DFT results

[r²SCAN] iron gallium boride FeGaB (space group Cmmm, No. 65): density = 6.87 g/cm³, energy above the lowest-energy combination of other phases = 30 meV atom⁻¹, atomisation energy per atom = 4.71 eV per atom, total density of states (TDOS) at E_F = 0.21 per eV per atom
[r²SCAN] calcium zirconium selenide (space group R-3, No. 148): density = 4.47 g/cm³, energy above the lowest-energy combination of other phases = 70 meV atom⁻¹, atomisation energy per atom = 4.88 eV per atom
[r2SCAN+U] indium titanium ruthenium oxide InTi2RuO5 (space group P2_1/c, No. 14): density = 6.04 g/cm³, energy above the lowest-energy combination of other phases = 98 meV atom⁻¹, total density of states (TDOS) at E_F = 0.13 per eV per atom
[r2SCAN+rVV10] yttrium gold fluoride YAuF6 (space group P4/mnc, No. 128): density = 5.87 g/cm³, energy above the lowest-energy combination of other phases = 19 meV atom⁻¹, atomisation energy per atom = 4.52 eV per atom